Calculated properties

[DFT (PBE)] Li2PtH4 in I4/mmm, #139, V_H (q = 0) defect, 28-atom cell: total spin moment ms of the cell = 1 μ_B, largest atomic spin magnetic moment = 0.269 μ_B
[DFT-LDA] TiO2 (titanium(IV) oxide) in Fd-3m, #227, V_Ti (q = 0) defect, 24-atom cell: total spin moment ms of the cell = 4 μ_B, largest atomic spin magnetic moment = 0.487 μ_B
[r2SCAN meta-GGA] monoclinic KO3Cl in P2_1/m, #11, Se_Cl defect, 1 in 8: total spin moment ms of the cell = 1 μ_B, largest atomic spin magnetic moment = 0.200 μ_B
[DFT (PBE)] scandium orthoaluminate perovskite in Pnma, #62, Hf_Sc defect, 25% Hf (remark: doubtful: the moment doesn't fit the electron count, so bands are partly filled on this k-mesh): total spin moment ms of the cell = 0.548 μ_B, largest atomic spin magnetic moment = 0.290 μ_B
[rVV10] AgNO2 (silver(I) nitrite) in Imm2, #44, S_N defect, 1 in 8: total spin moment ms of the cell = 1 μ_B, largest atomic spin magnetic moment = 0.127 μ_B
[mBJ] corderoite (Hg3S2Cl2) in I2_13, #199, Se_Cl defect, 25% Se: total spin moment ms of the cell = 1 μ_B, largest atomic spin magnetic moment = 0.533 μ_B
[PBE+D3(BJ)] BeZnO2 in I-42d, #122, Au_Zn defect, 1 in 10: total spin moment ms of the cell = 1 μ_B, largest atomic spin magnetic moment = 0.395 μ_B
[DFT (PBEsol)] Al3P2As in P3m1, #156, Ge_Al defect (next to 4 P), 1 in 12 (remark: doubtful): total spin moment ms of the cell = 0.443 μ_B, largest atomic spin magnetic moment = 0.068 μ_B
[DFT-LDA] LaTeF in P4/nmm, #129, As_Te defect, 1 in 8 (remark: doubtful: the moment doesn't fit the electron count, so bands are partly filled on this k-mesh): total spin moment ms of the cell = 0.555 μ_B, largest atomic spin magnetic moment = 0.327 μ_B
[DFT (PBE)] CdZnS2 in P3m1, neutral Cd vacancy (site 4 of 4), 48-atom cell (remark: doubtful: the moment doesn't fit the electron count, so bands are partly filled on this k-mesh): total spin moment ms of the cell = 1.501 μ_B, largest atomic spin magnetic moment = 0.208 μ_B
[PBE+D3(BJ)] MgO in Fm-3m, neutral F interstitial, 32-atom cell: total spin moment ms of the cell = 1 μ_B, largest atomic spin magnetic moment = 0.743 μ_B
[DFT (PBEsol)] Sc2GeSiO7 in Cm, #8, N_O defect (site 3 of 5), 14.3% N: total spin moment ms of the cell = 1 μ_B, largest atomic spin magnetic moment = 0.494 μ_B
[DFT (PBE)] InAl6P7 in Cm, neutral Al vacancy (site 3 of 6), 42-atom cell (remark: doubtful): total spin moment ms of the cell = 0.991 μ_B
[PBE+D3(BJ)] Sn4S5Se2Te in Cm, neutral S vacancy (site 4 of 4), 24-atom cell: total spin moment ms of the cell = 0.001 μ_B, largest atomic spin magnetic moment = 0.000 μ_B
[AM05] ordered Si0.5Ge0.5 in P-3m1, #164, As_Ge defect (site 2 of 3), 1 in 24 (remark: doubtful: the moment doesn't fit the electron count, so bands are partly filled on this k-mesh): total spin moment ms of the cell = 0.547 μ_B, largest atomic spin magnetic moment = 0.048 μ_B
[DFT (PBEsol)] stannite Cu2ZnGeS4 in I-42m, neutral Ge vacancy, 32-atom cell: total spin moment ms of the cell = 0.028 μ_B, largest atomic spin magnetic moment = 0.002 μ_B
[optB86b-vdW] LiNaClBr in R3m, Te substituting for Br, under -1.5% of biaxial strain in the (0001) plane, 1 in 7: total spin moment ms of the cell = 1 μ_B, largest atomic spin magnetic moment = 0.388 μ_B
[DFT (PBE)] In2Al2Se3Te3, Te_In (q = 0) defect (5-fold site) in a sheet, 20-atom cell (remark: doubtful): total spin moment ms of the cell = 0.333 μ_B, largest atomic spin magnetic moment = 0.053 μ_B
[RPBE] Ta2O5 (ditantalum pentoxide) in Cmmm, #65, V_Ta (q = 0) defect, 28-atom cell (remark: doubtful: the moment doesn't fit the electron count, so bands are partly filled on this k-mesh): total spin moment ms of the cell = 1.741 μ_B, largest atomic spin magnetic moment = 0.973 μ_B
[r2SCAN meta-GGA] Na2LiRh3O6 in C2/m, #12, P_O defect (site 2 of 2), 1 in 18: total spin moment ms of the cell = 1 μ_B, largest atomic spin magnetic moment = 0.143 μ_B
[PBE+D3(BJ)] HfSnSSe3 in P3m1, As substituting for Se (site 1 of 3), 1 in 12 (remark: doubtful): total spin moment ms of the cell = 0.197 μ_B, largest atomic spin magnetic moment = 0.027 μ_B
[r2SCAN+D4] β-anhydrous magnesium chloride, Cl_i (q = 0) defect, under +1% of biaxial strain in the (0001) plane, 72-atom cell: total spin moment ms of the cell = 1 μ_B, largest atomic spin magnetic moment = 0.513 μ_B
[DFT-LDA] InGaN2 in P3m1, neutral Ga vacancy (site 1 of 3), 36-atom cell (remark: doubtful: the moment doesn't fit the electron count, so bands are partly filled on this k-mesh): total spin moment ms of the cell = 2.841 μ_B, largest atomic spin magnetic moment = 0.667 μ_B
[PBE+U] spinel CdCr2S4 in Fd-3m, Co substituting for Cr, 25% Co: total spin moment ms of the cell = 9 μ_B, largest atomic spin magnetic moment = 3.092 μ_B
[DFT (PBE)] InAlAsSb in P3m1, #156, Pb_In defect, 1 in 9 (remark: doubtful): total spin moment ms of the cell = 0.004 μ_B, largest atomic spin magnetic moment = 0.000 μ_B
[DFT (PBE)] WO3 (tungstia) in P4/mmm, #123, W_i (q = 0) defect, under -1% of biaxial strain in the (001) plane, 32-atom cell (remark: doubtful: the moment doesn't fit the electron count, so bands are partly filled on this k-mesh): total spin moment ms of the cell = 2.965 μ_B, largest atomic spin magnetic moment = 1.824 μ_B
[revPBE+D3(BJ)] GaAlNP in P3m1, #156, Pb_Ga defect (next to 4 N), 12.5% Pb (remark: doubtful): total spin moment ms of the cell = 0.076 μ_B, largest atomic spin magnetic moment = 0.018 μ_B
[PBE0] B1 lead monoselenide, V_Pb (q = 0) defect, 32-atom cell (remark: doubtful): total spin moment ms of the cell = 2 μ_B
[r2SCAN meta-GGA] Na3BiO4 in P2/c, #13, Ag_Na defect (site 3 of 3), 1 in 12: total spin moment ms of the cell = 0.040 μ_B, largest atomic spin magnetic moment = 0.019 μ_B
[PBE0] In2AlPAs2 in Cm, #8, Al_P (q = 0) defect, 36-atom cell (remark: doubtful): total spin moment ms of the cell = 2 μ_B
[DFT (PBEsol)] Y2ScInN4 in R3m, neutral In vacancy, 32-atom cell (remark: doubtful: the moment doesn't fit the electron count, so bands are partly filled on this k-mesh): total spin moment ms of the cell = 0.604 μ_B, largest atomic spin magnetic moment = 0.083 μ_B
[DFT (PBEsol)] ordered Al0.75Ga0.25N in Pm-3m, #221, V_N (q = 0) defect (next to 6 Al), 32-atom cell (remark: doubtful): total spin moment ms of the cell = 0.405 μ_B, largest atomic spin magnetic moment = 0.012 μ_B